Q: What does r2SCAN+rVV10 give for Al₂CuPt₃Y₂ (P3m1)?
A: The theoretical band gap is 0.00 eV.

Task: estimate the HSE06 result for NiAs-type titanium arsenide (P6₃/mmc) (shear strain of +1.5% between the [112̄0] and [11̄00] directions).
Answer: theoretical band gap 0.00 eV

Q: What does SCAN+rVV10 give for α-tin monosulfide (-0.75% strain applied along the [010] axis)?
A: The theoretical band gap is 0.83 eV.
In experiments on unstrained SnS (orthorhombic, Pnma), the band gap is 1.08 eV (single crystal, 300 K, indirect, optical absorption).

Task: estimate the HSE06 result for Al₄GaInP₆ (P3m1) (under biaxial strain of -2% in the (0001) plane).
Answer: theoretical band gap 1.53 eV

Task: estimate the r2SCAN+D3(BJ)-ATM result for CuGa₂LiS₃Se (Cm).
Answer: theoretical band gap 1.43 eV

Q: What does HSE06 give for niobium diphosphide (NbP₂) (C2/m) (+3.6% uniaxial deformation along [010], cell otherwise fixed)?
A: The theoretical band gap is 0.00 eV.

Task: estimate the B3LYP result for PtS₄Sn (P3m1) (periodic 1/1 multilayer).
Answer: theoretical band gap 1.98 eV

Q: What does optB88-vdW give for AgBa₂ (I4/mcm) (keeping the Ca₂Ag lattice)?
A: The theoretical band gap is 0.00 eV.

Task: estimate the r2SCAN result for ordered TlCl₀.₄Br₀.₆ (C2/m).
Answer: theoretical band gap 2.56 eV

Task: estimate the HSE06 result for CdLi₂Se₂SnTe₂ (C2).
Answer: theoretical band gap 1.86 eV

Q: What does GFN1-xTB (tight binding) give for GeSi2 (P-3m1) (+1% biaxial strain in the (0001) plane, other dimensions held)?
A: The theoretical band gap is 0.48 eV.

Task: estimate the DD-r2SCANH result for GaAlTe3 (Cmc21).
Answer: theoretical band gap 1.56 eV